compound & system & functional & remark & result \\
\hline
an O vacancy near the interface of monoclinic ZrO2(001) on amorphous SiO2 & 0.6 Å into the amorphous SiO2 from interface 2, at a site bonded to 1 Si + 1 Zr & HSE06 & one site in one model; this method missed its lab check & isotropic Zr-91 hyperfine coupling constant of the atom with the largest spin density, charge state -1 54.5 MHz \\
Y diffusion along the Rh(111)/Ti-terminated TiN(111) coincidence interface & near-coincidence 16:13 cell, rotated through 13.9°, TiN layer under -0.4% and -0.4% in-plane strain & PBEsol & the same calculation in r2SCAN missed its lab check; an idealized interface & Q along [$\bar{1}$01] (formation + migration) 3.14 eV; Q along [1$\bar{2}$1] (formation + migration) 3.14 eV; change in diffusion activation energy from bulk to boundary (direction of lowest activation energy) -0.33 eV; difference between grain-boundary and bulk activation energies plus segregation energy (lowest-barrier direction) -0.62 eV \\